Simulation summary

Ag₂HgSiSeTe₃ (Cm) by HSEsol+SOC → lowest optical phonon frequency at Γ (imaginary shown as negative) 22.61 1/cm
Sr₃Hf₃Sb₂P₄ (P-1) by HSE → lowest optical phonon frequency at Γ (imaginary shown as negative) 71.30 1/cm
Cd₃SnSe₄ (I-42m), +1% uniaxial strain along [100] by r²SCAN → lowest optical phonon frequency at Γ (imaginary shown as negative) 32.65 1/cm
Na₃TeF (Pm-3m), at 6 GPa by GGA-PBEsol → lowest optical phonon frequency at Γ (imaginary shown as negative) 137.1 1/cm, mean clamped-ion dielectric constant 4.159, long-wavelength refractive index n∞ averaged over polarisation directions 2.039, birefringence Δn (ne − no) 0.000
K₃GaP₂O₈ (C2/m) by r²SCAN → lowest optical phonon frequency at Γ (imaginary shown as negative) 71.18 1/cm, mean clamped-ion dielectric constant 2.660, long-wavelength refractive index n∞ averaged over polarisation directions 1.631
InBiTe2 (R3m) by PET-MAD-S 1.6 (machine-learned potential) → lowest optical phonon frequency at Γ (imaginary shown as negative) 36.38 1/cm, κl,avg (300 K) 0.662 W m⁻¹ K⁻¹, κph(300 K) perpendicular to the c axis 0.694 W m⁻¹ K⁻¹, lattice thermal conductivity parallel to c (300 K) 0.600 W m⁻¹ K⁻¹, orientation-averaged phonon thermal conductivity at 300 K for isotopically pure material 0.663 W m⁻¹ K⁻¹
cubic HgTe (F-43m), -1.5% biaxial strain in the (001) plane by BEEF-vdW → lowest optical phonon frequency at Γ (imaginary shown as negative) 92.16 1/cm
InGaO₃ (Cmc2₁) by PET-MAD-S 1.6+D3(BJ) (machine-learned potential) → lowest optical phonon frequency at Γ (imaginary shown as negative) 71.33 1/cm
AlInO₂ (I4mm), +1% uniaxial strain along [110] by r²SCAN → lowest optical phonon frequency at Γ (imaginary shown as negative) 204.9 1/cm, mean clamped-ion dielectric constant 4.446, long-wavelength refractive index n∞ averaged over polarisation directions 2.109
In₂Ga₂S₃Te (P3m1) by rVV10 → lowest optical phonon frequency at Γ (imaginary shown as negative) 19.39 1/cm
Zr₂RuIn (P4/mmm) by HSE → lowest optical phonon frequency at Γ (imaginary shown as negative) 64.88 1/cm
Ga₃NAs₂ (I-4m2), +0.5% biaxial strain in the (001) plane by GGA-PBEsol → lowest optical phonon frequency at Γ (imaginary shown as negative) 64.74 1/cm
V2PtSi2 (Immm), on the lattice of V2NiSi2 by GGA-PBEsol → lowest optical phonon frequency at Γ (imaginary shown as negative) 106.9 1/cm
CClF₃ (Cmc2₁), at 2 GPa by BLYP+D3(BJ) → lowest optical phonon frequency at Γ (imaginary shown as negative) 35.53 1/cm
AcScTeO₆ (P312), -1% uniaxial strain along [0001] by GGA-PBEsol → lowest optical phonon frequency at Γ (imaginary shown as negative) 85.84 1/cm
NbPt (P4/mmm), on the lattice of NbRh by GGA-PBEsol → lowest optical phonon frequency at Γ (imaginary shown as negative) 167.7 1/cm
CsRbPb₂STe₂ (Cm) by GGA-PBEsol → lowest optical phonon frequency at Γ (imaginary shown as negative) 17.99 1/cm
Y₅Si₂O₁₂ (C2/m) by MACE-MPA-0 (machine-learned potential) → lowest optical phonon frequency at Γ (imaginary shown as negative) 99.60 1/cm
BaMg₂Ag₂ (I4/mmm) by r²SCAN → lowest optical phonon frequency at Γ (imaginary shown as negative) 80.99 1/cm
Ga2AsSb (P3m1), +1.2% uniaxial strain along [11-20] by r²SCAN → lowest optical phonon frequency at Γ (imaginary shown as negative) 40.12 1/cm
BeZnSnSiP₄ (I-4), on the lattice of BeCdSnSiP4 by r²SCAN → lowest optical phonon frequency at Γ (imaginary shown as negative) 113.6 1/cm, mean clamped-ion dielectric constant 9.735, long-wavelength refractive index n∞ averaged over polarisation directions 3.120
PbSr3S4 (P4/mmm), on the lattice of BaSr3S4 by GGA-PBEsol (remark: doubtful: two programs disagree under PBEsol) → lowest optical phonon frequency at Γ (imaginary shown as negative) -49.69 1/cm
C₅N₄ (R3c) by rVV10 → lowest optical phonon frequency at Γ (imaginary shown as negative) 51.85 1/cm
NaH2N (Pmmn) by GGA-PBEsol → lowest optical phonon frequency at Γ (imaginary shown as negative) -115.4 1/cm, mean clamped-ion dielectric constant 3.007, long-wavelength refractive index n∞ averaged over polarisation directions 1.734
Ca4Zn2SbAsBi2 (Cm) by r²SCAN → lowest optical phonon frequency at Γ (imaginary shown as negative) 49.86 1/cm
CaScZn₄ (F-43m) by GGA-PBEsol → lowest optical phonon frequency at Γ (imaginary shown as negative) 109.8 1/cm, total EPC strength λ 0.350, electron MFP at 300 K 6.845 nm
LiVCoAl (F-43m), -2.4% biaxial strain in the (001) plane by PET-OMat-S (machine-learned potential) → lowest optical phonon frequency at Γ (imaginary shown as negative) 233.1 1/cm
Sc₅Nb₂O₁₂ (C2/m), -1.5% biaxial strain in the (100) plane, other dimensions held by r²SCAN → lowest optical phonon frequency at Γ (imaginary shown as negative) 96.82 1/cm
Mn₃Zn₂Al (Cmmm) by PET-OMat-S (machine-learned potential) → lowest optical phonon frequency at Γ (imaginary shown as negative) 130.7 1/cm
MgCd₄O₅ (I4/m), +2% biaxial strain in the (100) plane, other dimensions held by GGA-PBEsol → lowest optical phonon frequency at Γ (imaginary shown as negative) -39.40 1/cm
TaPdIn (Cmcm) by MACE-MPA-0 (machine-learned potential) → lowest optical phonon frequency at Γ (imaginary shown as negative) 74.08 1/cm
PbNb2O6 (C2/m), -1.5% biaxial strain in the (001) plane by MACE-MPA-0 (machine-learned potential) → lowest optical phonon frequency at Γ (imaginary shown as negative) 52.64 1/cm